DFT results

Q: What does HSE06 give for monoclinic Ge2Si2O7 (C2/c)?
A: The calculated band gap is 5.5 eV.

Task: estimate the HSE06 result for tetragonal Cd2Ba3Sb2F4 (I4/mmm).
Answer: calculated band gap 1.1 eV

Task: estimate the HSE06 result for cubic pyrochlore Y2Ge2O7.
Answer: calculated band gap 5.2 eV

Q: What does r2SCAN+rVV10 give for trigonal Ta6C2N (P-31m)?
A: The calculated band gap is 0.0 eV.

Task: estimate the r2SCAN result for cubic W4Ta3Ti (Im-3m).
Answer: calculated band gap 0.0 eV

Task: estimate the HSE06 result for orthorhombic TaAlO4 (Pbcn).
Answer: calculated band gap 5.0 eV

Q: What does HSE06 give for tetragonal SrB2F8 (P-4n2)?
A: The calculated band gap is 10.4 eV.

Task: estimate the r2SCAN result for tetragonal InPt5Te2 (I4/mmm).
Answer: calculated band gap 0.0 eV